According to DFT-r2SCAN, a film, in (001) orientation, of AlLa3Mg (t_film ≈ 11 Å, surface ∥ parent {110}_tet, Lu replacing the outermost La) has a calculated energy gap of 0.00 eV.

According to vdW-DF2, hexagonal BaBiK(11-20) surface (No. 194) (12.1 Å thin film) has a calculated energy gap of 0.00 eV.